First-principles data

bare W(110) surface versus an amorphous Si₃N₄ surface with 4.3 NH₂ per nm² and 4.3 NH per nm², initial uptake of tricarbonyl(cycloheptatriene)molybdenum after the inhibitor bis(dimethylamino)dimethylsilane (100 Pa; a layer with a one-molecule gap in each cell wherever it stays), p_precursor = 10 Pa
functional: transition-state theory on r2SCAN+rVV10 (no better than guessing on published processes)
remark: this method missed its lab check on sticking probabilities; first steps on ideal surfaces, not a film's selectivity; one patch of a glass that a learned potential made; the slab has a lower form; this approach missed its lab check on selectivity; uptake on W(110) may be too high
log10 of the uptake rate ratio of W(110) to Si₃N₄ at 150 °C: 13.5
log10 of the uptake rate ratio of W(110) to Si₃N₄ at 250 °C: 12.0
log10 of the uptake rate ratio of W(110) to Si₃N₄ at 350 °C: 11.0